Calculations on CoC$_2$PO$_4$NH$_6$ in P$\bar{1}$ with derived from the RPA on the spins' coupling (on r²SCAN+U's orbitals) (remark: too small to rank the orders) yield a RPA energy of the ferromagnetic state relative to the most stable antiparallel order of 4 meV per magnetic atom.